Calculated properties

| crystal | space group | theory | shear modulus (Hill average) [GPa] | Young's modulus (Hill average) [GPa] | Poisson's ratio (Hill average) | longitudinal speed of sound in a polycrystal [km/s] | transverse speed of sound in a polycrystal [km/s] | elastic Debye temperature [K] |
|---|---|---|---|---|---|---|---|---|
| SnCdZn2O4 | P1 | SevenNet-l3i5 (machine-learned potential) | 23.31 | 64.34 | 0.380 | 4.501 | 1.979 | 270.6 |